r2SCAN run on SrAg6O4 in Pnna finished: bulk modulus B_0 = 68 GPa